DFT-PBEsol predicts that orthorhombic lithium thioindate (space group Pmn2_1) has a ΘD (elastic) of 242.3 K.

MACE-MPA-0 (machine-learned potential) predicts that tetragonal BaNiRhP2 (space group I-4m2) has a bulk modulus K of 68 GPa.

DFT (LDA) gives monoclinic Sb3GaS4Te2 (space group Cm) (remark: doubtful: this method may have relaxed the cell to another structure than the given one) a volume of 24.3 Å³/atom.

PET-MAD-S 1.6 (machine-learned potential) predicts that monoclinic Ba2SrIn2As3P (space group Cm) has a G_VRH of 21.52 GPa, a VRH Young's modulus of 54.52 GPa, a largest normal-mode wavenumber at the simulation cell's Brillouin-zone center of 246.9 cm⁻¹, a formation energy referenced to the C2/m phases of Ba2SrIn2As4 and Ba2SrIn2P4 of 5.125 meV per atom, a Poisson's ratio (Hill) of 0.267 and a polycrystalline longitudinal sound velocity of 3.590 km s⁻¹.

AM05 gives RhPt3 (space group Pmmm) a formation energy of -0.01 eV atom⁻¹.

AM05 gives half-Heusler ScAuSn (space group F-43m) a theoretical smallest direct gap of 1.399 eV.

r2SCAN+D3(BJ) predicts that monoclinic SrCu2Sn2 (space group C2/m) (ε_[001] = +2%, uniaxial) has a volume of 22.0 Å³/atom.

DFT-PBEsol predicts that orthorhombic Ca2RhCuGa (space group Imm2) (P = 1 GPa) has a lowest q = 0 optical phonon frequency ν_opt (minus sign if imaginary) of 103.2 cm⁻¹.

DFT-PBEsol gives cubic rubidium hexafluorotantalate (space group Fm-3m) (remark: doubtful) a me* of 7.63 mₑ.

DFT-PBEsol predicts that α-titanium has a lowest q = 0 optical phonon frequency ν_opt (minus sign if imaginary) of 128.2 cm⁻¹.

hybrid DFT (HSE06) gives hexagonal Zr3CoNi2Al3 (space group P-62m) a density of electronic states g(E) within roughly 0.2 eV on either side of the Fermi level of 0.468 states/eV per atom.

DFT-PBEsol gives monoclinic Ta2WO8 (space group Cm) ((001) biaxial strain, ε∥ = +2.25%, ε⊥ = 0) (remark: without LO-TO splitting) a maximum zone-center phonon frequency (no LO-TO splitting) of 885 cm⁻¹.

SCAN0 gives CaGeP2 (space group I-42d) a theoretical band-gap energy of 2.33 eV.

rVV10 predicts that ZrSe2I2 (space group C2/m) has a theoretical band-gap energy of 0.99 eV.

SevenNet-0 (machine-learned potential) predicts that tetragonal SnGe6Si (space group I-4) ((001) biaxial strain, ε∥ = +3%, ε⊥ = 0) has a lowest q = 0 optical phonon frequency ν_opt (minus sign if imaginary) of 67.00 cm⁻¹.

r2SCAN+D3(BJ) gives rhombohedral cadmium cyanamide (space group R-3m) ([11-20]–[1-100] shear strain: +2.4%) a ΔE vs. the undeformed cell of 0.717 meV per atom and a tangential stress of 0.733 GPa.